- NO2 (P1), no spin: r²SCAN+rVV10 formation energy -0.14 eV/atom
- Re7CoN2 (P-6m2, hexagonal): r2SCAN crystal density 18.52 g/cm³, E_compound − E_competing phases 40 meV atom⁻¹, E_coh per atom 6.75 eV/atom, density of states at the Fermi energy 0.36 per eV per atom
- CsBaBr3 (Cmcm, orthorhombic): DD-r²SCANH with spin-orbit coupling calculated energy band gap 7.34 eV
- K3Tl2Bi3 (Cmcm, orthorhombic): r²SCAN+rVV10 formation energy -0.33 eV/atom